Simulation summary

Formula, Space group, Case, Method, Remark, Surface formation energy [J m-2]
Na2HOBr, P21/m, "(010) surface, 7.4 Å film", DFT (PBEsol), -, 0.32
N2 Sc1 Ti2(0 1 0), Immm, 4.1 Å thick film, hybrid DFT (HSE06), doubtful: it includes the strain energy of another functional's geometry, 1.93
B2 C1 Ni1 Rh1 Y1(1 0 0), I-4m2, 3.6 Å thick film, TM, doubtful: it includes the strain energy of another functional's geometry, 2.50
BaCaZn, C2/m, "(010) surface, 8.9 Å film", DFT (r2SCAN), -, 0.45
Al2 Mo1 N4 W1(11-20), P3m1, 6.0 Å thick film, hybrid DFT (HSE06), doubtful: it includes the strain energy of another functional's geometry, 1.50
BaMg2Au, R3m, "(11-20) surface, 4.8 Å film", hybrid DFT (HSE06), doubtful: it includes the strain energy of another functional's geometry, 0.54
PdCu4, C2/m, "(010) surface, 7.3 Å film", DFT (PBEsol), -, 1.82
eta-Mn3N2(1 1 0), -, 7.9 Å thick film, HSEsol, not the ground state; doubtful: it includes the strain energy of another functional's geometry, 0.67
Ni2 Rh1 Ru1(1 0 0), I-4m2, 5.4 Å thick film, r2SCAN+rVV10, -, 3.19
Ba1 Li2 Sb2 Sr1(11-20), P-3m1, 9.7 Å thick film, DFT (r2SCAN), -, 0.62
Hf1 N4 Ti1 Zr2(0 1 0), C2/m, 4.7 Å thick film, DFT (r2SCAN), -, 2.93
Au1 Cu1 Pd2 Sn4(10-10), P-3m1, 10.7 Å thick film, hybrid DFT (HSE06), doubtful: it includes the strain energy of another functional's geometry, 0.88
Cd3 S1 Se1 Te1(1 0 0), Imm2, 6.5 Å thick film, MACE-MPA-0 (machine-learned potential), -, 0.26
Ir3 Ru1(10-10), P63/mmc, 9.4 Å thick film, optB88-vdW, doubtful: it includes the strain energy of another functional's geometry, 3.05
Ag2 O3 S1(0 0 1), P21/c, 9.4 Å thick film, r2SCAN+D4, -, 0.52
Al5 Sr1 Zn2(0 1 0), Immm, 14.6 Å thick film, r2SCAN+D4, -, 1.02